r²SCAN+rVV10 with HSE06 band edges run on hexagonal ZnO(10-10)/monoclinic TaON(100) interface finished: valence band offset of ZnO with respect to TaON = 0.47 eV, conduction band offset of ZnO with respect to TaON = -0.09 eV
r²SCAN+rVV10 run on tetragonal Sn(101)/cubic antiperovskite K3AuO(110) finished: shortest film–substrate distance = 2.04 Å, interface dipole potential step ΔV = 3.46 eV
r²SCAN+rVV10 with HSE06 band edges run on PtTe2/MoTe2 heterobilayer (remark: this method failed a lab check: barrier for holes) finished: valence band offset of MoTe2 with respect to PtTe2 = -0.611 eV
r²SCAN+rVV10 with HSE06 band edges run on cubic InP(110)/tetragonal Bi2O2Se(103) interface finished: valence band offset of InP with respect to Bi2O2Se = 0.18 eV